DFT results

With PBE, we obtain for NaFeF3 in Cmcm (spins alternating (110) planes) a magnetic moment of 0.00 μB/atom.